Simulation summary

crystal & system & method & quadrupole coupling eQVzz/h of ¹³⁷Ba [MHz] & net spin on the atom (in its Voronoi cell) [electrons] \\
\hline
baddeleyite-type HfO$_2$ & nearest-neighbor Ba$_{Hf}$–N$_{O}$ pair, charge +2, spin 1/2, on the O site with 3 Hf at a mean 2.08 Å, about C1 symmetry, nucleus: Ba with 9 O at 2.32 to 3.16 Å and 1 N at 2.85 Å, part of the defect, 2.85 Å from the atom with the most spin & r2SCAN on HSE06 geometries & 171 & 0.002 \\